First-principles data

At the rev-vdW-DF2 on r²SCAN+rVV10 geometries level, one Ne atom in amorphous GeS2 network (remark: not checked against measurements; a learned potential made the glass; in some cells the top is approximate, as no saddle converged, or the barrier is only a lower bound for its path) shows a median permeation barrier over 5 cells (highest point on the lowest-barrier path through the glass, relative to the free gas) of 0.29 eV.
According to r²SCAN on r²SCAN+rVV10 geometries, one Ar atom in amorphous MgAl2O4 network (at one cell's bottleneck, in a ring of 4 Al, 1 Mg and 5 O atoms, centred 1.36 Å from the nearest atom of the undisturbed glass, closest contact Ar to O 2.37 Å) (remark: not checked against measurements; a learned potential made the glass; bonds of the glass change; a lower path may be missing) has a bottleneck energy of the easiest permeation path through the glass, relative to the permeant in vacuum of 5.15 eV and an overall diffusion barrier along the optimal minimum-energy path (MEP) through the glass, referenced to the lowest-energy site of 2.88 eV.
At the PBE0-D3(BJ) on r²SCAN+rVV10 geometries level, one HF molecule in amorphous GeO2 network (at one cell's bottleneck, in a ring of 9 Ge and 9 O atoms, centred 2.08 Å from the nearest atom of the undisturbed glass, closest contact H to O 2.19 Å) (remark: not checked against measurements; a learned potential made the glass) shows a bottleneck energy of the easiest permeation path through the glass, relative to the permeant in vacuum of -0.03 eV and an overall diffusion barrier along the optimal minimum-energy path (MEP) through the glass, referenced to the lowest-energy site of 0.58 eV.
According to rev-vdW-DF2 on r²SCAN+rVV10 geometries, one Xe atom in amorphous TiSi2O6 network (remark: not checked against measurements; a learned potential made the glass) has a median permeation barrier over 5 cells (highest point on the lowest-barrier path through the glass, relative to the free gas) of 2.71 eV.